| Formula | Symmetry | Functional | Net moment [μB/atom] |
|---|---|---|---|
| Zn2SiS4 | I-4, #82 | r2SCANh | 0.00 |
| Sr5As3Cl | P6_3/mcm, #193 | r2SCAN+rVV10 | 0.00 |
| Zr9Pt11 | I4/m, #87 | DFT (r2SCAN) | 0.00 |
| CsNiFeF6 | Imma | r2SCAN+U | 0.33 |